First-principles data

According to r²SCAN+rVV10, from the optical spectrum, rhombohedral Hf$_2$N$_3$Tl (R$\bar{3}$m) has a plasma frequency ω$_p$ of the free electrons of 3.14 eV.
At the r²SCAN, from the optical spectrum level, trigonal CuMg$_5$Sn$_3$ (P3m1) shows a plasma frequency ω$_p$ of the free electrons of 3.32 eV.